DFT results

crystal; case; theory; length of the new indium–nitrogen bond in the reaction product [Å]
β-Si3N4(0001) surface with 6.0 NH2/nm² and 6.0 NH/nm²; reaction N-H* + InCp → N-In* + CpH (first ligand exchange), 1.50 nm² cell; r2SCAN+rVV10; 2.11